Crystal; Symmetry; System; Method; Remark; Result
Co6GaMn5 (001); Cmmm; top layer Mn2Ga, then 3 Co and, on the other side, top layer 3 Co, then 3 Mn; r2SCAN meta-GGA; -; "mean surface energy 2.14 J/m²; mean tensile surface stress averaged over directions 1.4 N/m"
Ag6CrSiO8; I41/amd; (101) surface, ending in O (out of AgSiO2) over Ag and, on the other side, ending in O over 2 Ag, 2 O, AgSiO (out of AgSiO2) and 2 Ag; r2SCAN meta-GGA; -; "mean surface energy 0.53 J/m²; mean tensile surface stress averaged over directions 0.6 N/m"
SbO(AsO4); P212121; O vacancy, site 4a at 0.19 0.02 0.81; r²SCAN with HSE06 band edges; -; "zero phonon line (hole capture at charge -1) 3.58 eV; relaxation energy (hole capture at charge -1) 0.80 eV; mean phonon energy (hole capture at charge -1) 71 meV; classical barrier to nonradiative capture (hole capture at charge -1) 2.42 eV; emission peak if radiative (hole capture at charge -1) 2.78 eV; emission width at 300 K (hole capture at charge -1) 0.60 eV"
RBBF (RbBe2(BO3)F2); R-3c; neutral fluorine monovacancy, F-rich; r2SCAN meta-GGA; -; "unrelaxed formation energy 7.02 eV; change of net moment 1 μB"
B-tantalum pentoxide; -; fluorine on the oxygen site, 8f lattice site located at 0.11, 0.45, 0.97; DD-RSH-CAM; further charges may be stable; "transition level above valence band (+1/0) 5.00 eV; transition level below conduction band (+1/0) 0.70 eV"
indium formate (C3H3InO6); P63; chlorine on the oxygen site, 6c site (0.02, 0.58, 0.76), in equilibrium with the host's decomposition products; r²SCAN+rVV10 with HSE06 band edges; -; "formation energy with Fermi level at valence band top (charge +1) -0.90 eV; formation energy with Fermi level at valence band top (charge 0) 2.84 eV; formation energy with Fermi level at valence band top (charge -1) 6.63 eV"
wurtzite AlN; P63mc; Be on Al's site; r²SCAN with HSE06 band edges; further charges may be stable; emission width at 300 K (electron capture at charge 0) 0.69 eV
diamond-cubic Ge; Fd-3m; In on Ge's site next to a vacancy of Ge; HSE06 hybrid DFT; shallow levels aren't counted; "highest stable charge 0 e; lowest stable charge -3 e"
Ba2Sb2Sr (010); P21/c; top layer Ba, then Ba and Sr, from the bulk band edges; r²SCAN+rVV10; -; electron affinity 1.3 eV
CaFSbZn (101); P4/nmm; top layer Sb, then ZnF; r2SCAN meta-GGA; -; outer atoms move out from slab middle (Sb) 0.25 Å
SSeSi; Cmmm; phosphorus on the silicon site; r²SCAN+rVV10 with HSE06 band edges; -; "unpaired electrons (charge +1) 0.00; unpaired electrons (charge 0) 1; unpaired electrons (charge -1) 0.00"
Ru3Ta; P-6m2; neutral tantalum monovacancy, Ta-rich; r2SCAN meta-GGA; -; "unrelaxed formation energy 2.02 eV; change of net moment 0.0 μB"
As4BeSn2Zn; I-4; tin-on-zinc antisite, under the most favorable growth conditions for the defect; r²SCAN with HSE06 band edges; further charges may be stable; "formation energy with Fermi level at valence band top (charge +2) -0.29 eV; formation energy with Fermi level at valence band top (charge +1) 0.72 eV"
GaV7 (001); I4/mmm; top layer VGa, then 2 V; r2SCAN meta-GGA; -; work function 3.6 eV
Y2O2(CN2); P-3m1; (10-10) surface, ending in half a plane of CN2 over YO, from the bulk band edges; r2SCAN meta-GGA; -; ionization energy 6.0 eV
AlNY3; Pm-3m; neutral nitrogen monovacancy, N-rich; r2SCAN meta-GGA; -; formation energy 5.0 eV